{"compound": "amorphous Si3N4 (NH2: 4.3 nm⁻², NH: 4.3 nm⁻²)", "system": "O atom (in C2F3O2; bonded to C) of reacted CF3COOH (split into C2F3O2 (on Si) and H (on N)), 0.86 nm⁻² coverage", "method": "PBEsol ΔSCF on r2SCAN+rVV10 geometries", "remark": "its lab check passed, but had no case like this; one small patch, and a learned potential made the glass; the surface is metastable, as it has a lower form; other products may be lower; less sure, as electrons probably drifted into a level that the hole pulls down", "EB(O 1s) (adsorbate-free surface E_vac = 0, calibrated to one experimental line) [eV]": 537.05}
{"compound": "aluminum nitride (AlN)", "space_group": "P63mc", "system": "undissociated basal screw dislocation, Burgers vector 1/3⟨11-20⟩, line along ⟨11-20⟩, core structure: shuffle set, in the middle of a six-membered ring, dipole array with cores 15 Å apart", "method": "r²SCAN", "remark": "not checked against measurements", "dislocation core energy per unit length (core radius rc = b) [eV/Å]": 0.928, "dislocation line energy (core + elastic) [eV/Å]": 1.557, "prelogarithmic energy factor [eV/Å]": 0.620, "volume change per unit length of dislocation [Å³/Å]": 1.1}
{"compound": "low-density a-InGaZnO4 (ρ = 5.24 g/cm³)", "system": "Zn atom (neighbours O at 1.96, 1.99, 2.03 and 2.05 Å; nearest metal In at 3.16 Å; 2.34 Å from the defect) at an O vacancy (charge +2; the missing O was bonded to 2 In and 2 Zn; nearest metals Zn at 2.3 Å, In at 2.5 Å, Zn at 3.1 Å, Ga at 3.3 Å and In at 3.3 Å)", "method": "r2SCAN ΔSCF", "remark": "not checked against measurements; a learned potential made the glass; without the cell's charged background, about 0.2 eV higher per unit of positive charge", "zinc 2p core-level binding energy minus its mean value in the film without defects [eV]": 0.65}
{"compound": "TiSi", "space_group": "Pnma", "system": "interstitial C, most stable site, C next to 2 Si and 4 Ti", "method": "r²SCAN", "smallest ħω of the three localized C modes in a rigid host lattice [meV]": 45, "ħω_2 of C in the frozen host (ω1 ≤ ω2 ≤ ω3) [meV]": 81, "vibrational quantum hν of C in a rigid host (stiffest of three modes) [meV]": 91}
{"compound": "monoclinic HfO2", "space_group": "P21/c", "system": "interstitial H, charge 0, spin 1/2, about C1 symmetry, nucleus: O with 4 Hf at 2.12 to 2.25 Å and 1 H at 2.20 Å, 2.2 Å from the atom with the most spin", "method": "DD-PBE0 on HSE06 geometries", "remark": "this charge is never the stable one", "isotropic ¹⁷O HFCC [MHz]": -31.0, "b(¹⁷O) in A∥ = a + 2b [MHz]": -8.13, "nuclear quadrupole coupling constant of ¹⁷O [MHz]": -0.71, "spin density integrated over the atom's Voronoi cell [electrons]": 0.048}
{"compound": "the gas-phase reaction GeCl3(NEt2) → GeHCl3 + EtN=CHMe", "method": "transition-state theory on ωB97M-V//PBE0-D3(BJ)", "remark": "not checked against measurements", "log10 of the first-order rate coefficient at the high-pressure limit, in s⁻¹, at 200 °C": -17.4, "log10 of the first-order rate coefficient at the high-pressure limit, in s⁻¹, at 300 °C": -12.1, "log10 of the first-order rate coefficient at the high-pressure limit, in s⁻¹, at 400 °C": -8.3}
{"compound": "isolated neutral O–La atom pair", "system": "head-on approach along the lowest potential curve found, at the stated c.m. energy", "method": "scalar-relativistic MP2", "remark": "not checked against measurements", "distance of closest approach at 1000 eV [Å]": 0.4761}
{"compound": "the aqueous equilibrium [Ag(C6H5N3)(H2O)3]⁺ ⇌ [Ag(C6H4N3)(H2O)] + 2 H2O + H⁺", "system": "ligand, in any protonation state: benzotriazole", "method": "PBE0-D3(BJ)/SMD//B3LYP-D4 with 12 explicit outer waters", "remark": "the same calculation in ωB97M-V/SMD missed its lab check; the method's mean absolute error on like measurements is 2.2 log units", "dissociation constant (pKa, 25 °C)": 1.8}
{"compound": "elementary step Al(CH3CH(CH2)CH3)Br2* → Br* + Al(CH3CH(CH2)CH3)Br* on the Al termination of Al3Ta(110)", "method": "rev-vdW-DF2", "remark": "this method puts whole depositions too far uphill", "reaction energy at infinite separation of the adsorbed species [eV]": 0.36}
{"compound": "gas-phase dissociative ionization e⁻ + Ta(vinyl)F4 → Ta(vinyl)F3 + F⁺ + 2 e⁻", "method": "PBE0-D3(BJ)//ωB97X-D3(BJ)", "remark": "not checked against measurements", "thermochemical reaction threshold ΔE(0 K) [eV]": 23.37}
{"compound": "methylated amorphous SiO2 (a model of SiOCH), with 2.8 Si-CH3 and 1.4 OH per nm²", "system": "reaction O-H* + MoO2Cl2 → O-MoO2Cl* + HCl at a full inhibitor layer of trimethoxy(propyl)silane (bound by Si(nPr)(OMe)3 + H* → SiC5H13O2* + CH4O; 0.7 per nm²), 1.45 nm² cell, gas at 10 Pa", "method": "transition-state theory on r2SCAN+rVV10", "remark": "not checked against measurements; one patch of a glass that a learned potential made; the slab may have a lower form; with estimated vibrations", "activation energy for reaction out of the adsorbed state from the Arrhenius equation at 400 °C [eV]": 1.18, "log10 of the first-order pre-exponential factor for reaction of the adsorbed species in s⁻¹ at 400 °C": 13.2, "log10 of the forward rate constant from the adsorbed state (s⁻¹) at 400 °C": 4.4, "log10(k_−1/s⁻¹) for the reverse step at 400 °C": 8.3, "lg of the reactive collision probability at the surface at 400 °C": -9.7}
{"compound": "α-beryllium oxide", "system": "P on the Be site, charge state +3, free-carrier scattering neglected, defect concentration 1 × 10²⁰ cm⁻³", "method": "r2SCAN + T-matrix and Boltzmann transport", "remark": "this method missed its lab check on dopants that give free carriers; the defect's scattering is probably a little low", "average phonon-defect scattering rate at 3 THz [ns⁻¹]": 1.1, "average phonon-defect scattering rate at 4 THz [ns⁻¹]": 4.4, "average phonon-defect scattering rate at 6 THz [ns⁻¹]": 51, "average phonon-defect scattering rate at 8 THz [ns⁻¹]": 260, "average phonon-defect scattering rate at 12 THz [ns⁻¹]": 190, "average phonon-defect scattering rate at 16 THz [ns⁻¹]": 190}
{"compound": "adlayer of CHC on the Si termination of NiSi2(111)", "system": "supercell area of 1.15 nm²", "method": "r2SCAN+rVV10//rev-vdW-DF2", "remark": "not checked against measurements; the surface itself rearranges; lies above a mixture of thinner and denser layers in rev-vdW-DF2", "integral formation energy per adsorbate at 2.6 nm⁻², CH4(g)/H2(g) references [eV]": 3.89, "integral formation energy per adsorbate at 3.5 nm⁻², CH4(g)/H2(g) references [eV]": 3.89, "integral formation energy per adsorbate at 9.5 nm⁻², CH4(g)/H2(g) references [eV]": 4.10}
{"compound": "bare W(110) substrate", "system": "ordered monolayer of the phosphonic acid C6H7O3P (R-PO(OH)2 → RPO3* + H2, R = phenyl)", "method": "rev-vdW-DF2", "remark": "not checked against measurements; a small difference, which magnifies errors", "differential reaction energy per molecule from 3.54 to 4.04 molecules/nm² (negative = favorable) [eV]": -4.7, "differential reaction energy per molecule from 4.04 to 4.72 molecules/nm² (negative = favorable) [eV]": -3.7}
{"compound": "exchange reaction VOCl3(g) + Al(CH3)3(g) → VO(CH3)Cl2(g) + Al(CH3)2Cl(g)", "method": "ωB97X-D3(BJ)", "activation entropy ΔS‡ at 298 K and 1 bar for the singlet pathway from isolated reactants [J/(mol K)]": -194.5, "zero-point vibrational energy contribution to the enthalpy of activation from separated reactants along the singlet path [kJ/mol]": 10.4}
{"compound": "Cl transfer to the surface, SiClOC(CH3)(CHC(CH3)(O))* → SiOC(CH3)(CHC(CH3)(O))* + Cl*, on Ni/Si-terminated NiSi(111)", "method": "harmonic transition-state theory on RPBE//rev-vdW-DF2", "log10(k1/s⁻¹), forward step, T = 200 °C": 4.9, "log10(k1/s⁻¹), forward step, T = 300 °C": 6.2, "log10(k1/s⁻¹), forward step, T = 400 °C": 7.2}
{"compound": "iridium (Ir)", "space_group": "Fm-3m", "system": "suspended 0.57 nm diameter [111]-oriented nanowire, 12 atoms per unit cell", "method": "r²SCAN", "remark": "magnetic here, unlike the bulk, perhaps spuriously; functionals differ widely on its moments", "maximum magnetic moment per atomic site [μB]": 0.53, "lowest site magnetic moment (largest moment taken as positive) [μB]": -0.53, "signed sum of atomic magnetic moments in the 12-atom cell [μB]": 1.00}
{"compound": "reaction Cu(dmap)2* + O* → Cu(CH3N(CH3)CH2C(CH3)O)(dmap)* + OH* on Cu(111)", "system": "dmap: 1-dimethylamino-2-propoxide", "method": "RPBE//rev-vdW-DF2", "reaction barrier referenced to the separately adsorbed reactants [eV]": 0.86}
{"compound": "Si", "space_group": "Fd-3m", "system": "ordered alloy with Ge on 1 of 32 Si sites, neutral Si31Ge cell of symmetry I-43m, in shear on (111) along [11-2], other stresses relaxed", "method": "RPBE", "true shear stress τ at γ = 21% [GPa]": 7.17, "true shear stress τ at γ = 24.5% [GPa]": 7.46, "true shear stress τ at γ = 28% [GPa]": 7.62, "true shear stress τ at γ = 31.5% [GPa]": 7.70, "true shear stress τ at γ = 35% [GPa]": 7.52}
{"compound": "the reaction chd* → cyclo[CH2CHCHCHCHCH]* + H* on Si-terminated Mo5Si3(110)", "system": "chd: 1,3-cyclohexadiene", "method": "harmonic transition-state theory on RPBE//rev-vdW-DF2", "remark": "the barrier may be too low, as DFT didn't follow the whole path", "log10(k1/s⁻¹), forward step, T = 200 °C": 5.3, "log10(k1/s⁻¹), forward step, T = 300 °C": 6.7, "log10(k1/s⁻¹), forward step, T = 400 °C": 7.7, "log10 kb (s⁻¹ per site, unit coverages) at 300 °C": 8.4, "log10 of the fraction of gas-phase collisions with the surface that lead to reaction at 300 °C": -8.1}
{"compound": "gas-phase dissociation MoMeF → MoMe + F", "method": "CCSD(T)//ωB97X-D3(BJ)", "remark": "not checked against measurements", "bond dissociation energy at 0 K [eV]": 5.15}
{"compound": "zincite (zinc oxide)", "system": "pair made of F on the O site and Cu on the Zn site, charge +1, spin 1/2, about Cs symmetry, nucleus: Zn with 4 O at 1.96 to 2.01 Å, 3.15 Å from the atom with the most spin, mean of 2 alike", "method": "HSE06", "quadrupole coupling constant of ⁶⁷Zn [MHz]": 7.60, "ηQ": 0.55, "spin density integrated over the atom's Voronoi cell [electrons]": 0.004, "Np↑ − Np↓ in the atom's PAW sphere [electrons]": 0.001, "d-orbital spin population in the atom's PAW sphere [electrons]": 0.003}
{"compound": "removal of one fluorine atom from an isolated MoH2F molecule to leave MoH2", "method": "r2SCAN-D4//ωB97X-D3(BJ)", "remark": "not checked against measurements", "bond dissociation energy at 0 K [eV]": 5.25}
{"compound": "the gas-phase reaction H2O + SiCl(OSiH3)3 → HCl + Si(OH)(OSiH3)3", "system": "second reactant: a molecular model of a chloride; surface modeled: silica", "method": "CCSD(T)//ωB97X-D3(BJ)", "remark": "not checked against measurements", "molar reaction enthalpy ΔrH at T = 298 K [kJ/mol]": -16.0}
{"compound": "polar orthorhombic (Pca21) ZrO2 with Bi on 6.25% of the cation sites and compensating vacancies on 1.56% of the O sites", "system": "stress-free, one quasi-random Zr30Bi2O63 cell, uniform polarization reversal through the tetragonal structure", "method": "r2SCAN+rVV10", "volume per cation site at the transition state [Å^3]": 34.47, "calculated Eg (at the transition state) [eV]": 2.74}
{"compound": "the aqueous equilibrium [Ba(H2O)9]²⁺ + C2H4O7P2⁴⁻ ⇌ [Ba(C2H4O7P2)(H2O)6]²⁻ + 3 H2O", "system": "ligand, in any protonation state: 1-hydroxyethane-1,1-diphosphonate", "method": "ωB97M-V/C-PCM//B3LYP-D4 with no outer waters", "remark": "the same calculation in ωB97M-V/SMD missed its lab check", "log10 K_assoc at T = 25 °C": 25.8}
{"compound": "scandium trialuminide (Al3Sc)", "space_group": "Pm-3m", "system": "Mo on the Al site", "method": "r2SCAN + defect scattering theory", "remark": "not checked against measurements", "residual resistivity increase per at.% of defects, dilute limit [μΩ cm per at.%]": 28.2}
{"compound": "alpha-germanium telluride", "system": "Pt interstitial defect", "method": "r2SCAN+rVV10", "net atomic charge of Pt from Bader analysis, defect charge state 0 [e]": -0.65}
{"compound": "•N≡Si2Ga center near the Si3N4 interface with polar GaN surfaces", "system": "1.3 Å into the amorphous Si3N4 from interface 1, the Ga face, (0001), of GaN against Si3N4, total charge 0, reaction: N-H + H′2 → N-H′ + HH′", "method": "r2SCAN+rVV10", "remark": "one path at one site in one model; an end point may not be fully relaxed; more than one step, with one saddle converged; not checked against measurements", "energy of the transition state with respect to a lone neutral passivated site and a free H2 molecule [eV]": 2.25}
{"compound": "a-In–Ga–Zn–O with cation ratio In:Ga:Zn = 3:2:1", "system": "O atom (bonded to 4 In; 2.90 Å from the defect) at an O vacancy holding two H (charge +2; as one H on metal and a hydroxyl; the missing O was bonded to 2 In, 1 Ga and 1 Zn; nearest metals Ga at 1.9 Å, Zn at 2.4 Å, In at 2.7 Å, In at 3.0 Å and In at 3.7 Å)", "method": "LAK on r2SCAN geometries", "remark": "such values missed their lab check; a learned potential made the glass; the sign means little, as η is near 1", "C_Q(¹⁷O) [MHz]": 2.45}
{"compound": "reaction cyclo[CCCHCHCH]* → CCHCHCHC* on Si/Ti-terminated C54-TiSi2(131) (axes a < b < c)", "method": "harmonic transition-state theory on r2SCAN+rVV10//rev-vdW-DF2", "remark": "the same calculation in rev-vdW-DF2 missed its lab check on barriers", "log10(k1/s⁻¹), forward step, T = 200 °C": -3.4, "log10(k1/s⁻¹), forward step, T = 300 °C": -0.4, "log10(k1/s⁻¹), forward step, T = 400 °C": 1.7, "300 °C reverse rate constant, log10(k/s⁻¹)": 3.1}
{"compound": "an O vacancy in amorphous In-Ga-Zn oxide (In:Ga:Zn = 2:1:3)", "system": "162-atom sample no. 5", "method": "DD-PBE0 + transition-state theory with r2SCAN prefactors", "remark": "a learned potential made the glass; not checked against measurements", "log10 of the defect diffusion coefficient in cm²/s for charge state +2 at 100 °C": -20.9, "log10 of the defect diffusion coefficient in cm²/s for charge state +2 at 200 °C": -17.0, "log10 of the defect diffusion coefficient in cm²/s for charge state +2 at 300 °C": -14.5, "log10 of the defect diffusion coefficient in cm²/s for charge state +2 at 400 °C": -12.6}